Calculated properties

* CaAlF5 [Cm, No. 8]: PBE theoretical least direct gap 6.79 eV
* Li3Lu3C2Cl4 [P-3m1, No. 164]: HSE06 theoretical least direct gap 1.16 eV
* RbTlCl2 [P4/mmm, No. 123]: HSEsol theoretical least direct gap 3.53 eV, theoretical band gap with spin-orbit coupling 3.17 eV, density 4.49 g/cm³, energy above competing phases -1 meV/atom
* LuAlO3 [C2/c, No. 15]: PBE theoretical least direct gap 4.10 eV